- trigonal AlBNP (space group P3m1), +1.5% biaxial strain in the (0001) plane, other dimensions held: PET-OMAD-S (machine-learned potential) strain energy 6.532 meV atom⁻¹, ⟨σ∥⟩ (tension positive) 5.912 GPa
- tetragonal Cs2HfBr5I (space group I4mm), -1% uniaxial strain along [110]: DFT (r2SCAN) strain energy 0.143 meV atom⁻¹, uniaxial stress (tension positive) -0.120 GPa
- orthorhombic Bi2GeO5 (space group Cmc21), +3% biaxial strain in the (001) plane: r²SCAN+rVV10 strain energy 14.90 meV atom⁻¹, ⟨σ∥⟩ (tension positive) 5.194 GPa
- orthorhombic Na3Li3TePo2 (space group Imm2), +2.25% uniaxial strain along [001], other dimensions held: DFT-PBEsol strain energy 1.602 meV atom⁻¹, uniaxial stress (tension positive) 0.780 GPa
- WZ aluminum arsenide, -1.2% uniaxial strain along [0001]: AM05 strain energy 1.385 meV atom⁻¹, uniaxial stress (tension positive) -1.580 GPa
- SrAl4O7 (space group C2/c), -1% biaxial strain in the (001) plane: CHGNet 0.3.0+D3(BJ) (machine-learned potential) strain energy 1.461 meV atom⁻¹, ⟨σ∥⟩ (tension positive) -1.800 GPa
- FeSi-type PtAl, +1.2% uniaxial strain along [111]: MEAM (force field) strain energy 0.974 meV atom⁻¹, uniaxial stress (tension positive) 1.736 GPa
- HfZrS4 (space group P2/m), -2% uniaxial strain along [010]: SevenNet-0+D3(BJ) (machine-learned potential) strain energy 3.031 meV atom⁻¹, uniaxial stress (tension positive) -2.251 GPa